DFT results

crystal & system & theory & remark & binding energy (positive if bound) relative to 2 separate atoms of interstitial H 4.9 Å into the amorphous Al2O3 (Fermi level at the CBM of bixbyite In2O3) [eV] \\
\hline
O vacancy plus 2 extra H atoms near the interface between (001)-oriented bixbyite In$_2$O$_3$ and an amorphous Al$_2$O$_3$ overlayer & 5.2 Å from interface 1 on the amorphous Al$_2$O$_3$ side & DFT (r2SCAN) & one site in one model; a nearby site is lower; a lower state of another sort isn't counted; a lower structure may be missing; not checked against measurements & 1.41 \\